Calculated properties

HSE06-D3//r²SCAN+rVV10 gives octafluorocyclobutane adsorbed on a free monolayer of MoS2 (associative (non-dissociative) adsorption at 0.72 nm⁻²) (remark: not checked against measurements) an electronic adsorption energy ΔE_ads, exothermic negative of -0.32 eV.

HSE06-D3//r²SCAN+rVV10 gives PH3 on hydroxylated α-quartz SiO2(0001) with 9.7 geminal (Q2) silanols per nm² (associative (non-dissociative) adsorption at 0.70 nm⁻²) (remark: the same calculation in r2SCAN+rVV10 missed its lab check) an electronic adsorption energy ΔE_ads, exothermic negative of -0.26 eV.

rev-vdW-DF2 predicts that cyclo[CH2CH2CH2CH2CH2CH2] on the Si termination of tetragonal MoSi2(112) (remark: this method missed its lab check) has an adsorbate binding energy (negative = attractive) of -0.46 eV and a formation energy (reference species: CH4(g), H2(g)) of 3.35 eV.

RPBE//rev-vdW-DF2 predicts that BH2OC(CH3)(CHC(CH3)(O))* on Ru(10-11) (remark: the same calculation in rev-vdW-DF2 missed its lab check; some starts fell apart, so it may be short-lived) has an adsorbate binding energy (negative = attractive) of -0.85 eV and a formation energy w.r.t. BH3(g) + H2O(g) + CH4(g) + H2(g) of 3.79 eV.